DFT results

With B2GP-PLYP-D3(BJ)//ωB97X-D3(BJ), we obtain for the gas-phase dissociative ionization e⁻ + B(tBu)Cl2 → BCl2⁺ + tBu + 2 e⁻ (remark: not checked against measurements) a 0 K thermochemical limit for the reaction of 11.37 eV.

Calculations on CH₃C(C)CH₃* dissociation to CH₃C(C)CH₂* + H* on the CoAl(110) surface exposing both Al and Co with r2SCAN+rVV10//rev-vdW-DF2 (remark: the same calculation in rev-vdW-DF2 missed its lab check; the slab's lower magnetic state isn't used) yield an activation energy from the adsorbed reactant of 1.15 eV.

With ωB97M-V//r2SCAN+rVV10, we obtain for SiH2(NHtBu)2 adsorbed on β-Si3N4(0001) with 6.0 NH2 and 6.0 NH per nm² (molecular adsorbate, areal density 0.67 nm⁻²) (remark: not checked against measurements) an adsorbate binding energy Eb (more negative = stronger binding) of -0.78 eV.

With ωB97M-V/SMD//B3LYP-D4, we obtain for aqueous Si-Cl scission on post-halogen-etch Si (SiH(SiH₃)₂-Cl cluster) with F⁻ as the attacking species (3 added explicit waters, c(etchant) = 1 mol/L, associative path instead of the lowest path located) (remark: this method missed its lab check; rough, as a constrained structure stands in for a saddle) a maximum Gibbs energy rise from the reactants or any minimum to a later transition state at 25 °C of 33.0 kJ mol⁻¹.

With r2SCAN+rVV10, we obtain for one Zr atom on free-standing graphene with a six-atom hole (one ring) whose 6 rim atoms each carry one H (where it lands) a Bader charge on the Zr atom of 1.04 e, a μ_Zr (Hirshfeld) of 1.74 Bohr magnetons, a total spin moment M_tot of 2 Bohr magnetons and a d_min(Zr–C) of 2.34 angstrom.

Calculations on an ordered alloy formed by replacing 1 out of every 16 Si atoms with Ga in Si (silicon) in Fd3̄m, No. 227 (cell formula Si₁₅Ga, SG F4̄3m, charge 0, shear plane (111), shear direction [112̄], other σij = 0) with r²SCAN yield a strain perpendicular to the slip plane at a shear strain of 1.4% of 0.0 %, a strain perpendicular to the slip plane at a shear strain of 3.5% of -0.1 %, a strain perpendicular to the slip plane at a shear strain of 7% of -0.2 %, a strain perpendicular to the slip plane at a shear strain of 10.5% of -0.2 %, a strain perpendicular to the slip plane at a shear strain of 14% of -0.2 % and a strain perpendicular to the slip plane at a shear strain of 17.5% of -0.2 %.

Calculations on a W atom occupying a Cd lattice site (W_Cd) in greenockite (cadmium sulfide) with HSE06 yield an emission linewidth at 300 K for hole capture by the +1 charge state of 0.40 eV.

With ωB97M-V/SMD//B3LYP-D4 with no outer waters, we obtain for [Mn(OH)₂(H₂O)₃] dissolved in water (distorted trigonal bipyramidal, sextet) a manganese–hydroxo Wiberg bond order (WBO) of 0.33, a minimum Mn–water Wiberg bond order of 0.12 and a highest Wiberg bond index (WBI) between Mn and a coordinated water molecule of 0.13.